the gas-phase reaction B(SiH3)3 → B(SiH3)2 + SiH3 was studied in ωB97M-V//PBE0-D3(BJ) (remark: not checked against measurements), where its bond dissociation enthalpy (BDE) at 298 K equals 343.9 kJ/mol, its G(products) − G(reactants) at 298 K and 1 bar equals 298 kJ/mol, its G(products) − G(reactants) at 500 K and 1 bar equals 266 kJ/mol and its G(products) − G(reactants) at 700 K and 1 bar equals 235 kJ/mol. Within ωB97M-V//PBE0-D3(BJ), the gas-phase reaction ScCl3(C2H4) → ScCl3 + C2H4 (remark: not checked against measurements) is found to have a bond dissociation enthalpy (BDE) at 298 K of 78.4 kJ/mol, a G(products) − G(reactants) at 298 K and 1 bar of 40 kJ/mol, a G(products) − G(reactants) at 500 K and 1 bar of 13 kJ/mol and a G(products) − G(reactants) at 700 K and 1 bar of -14 kJ/mol.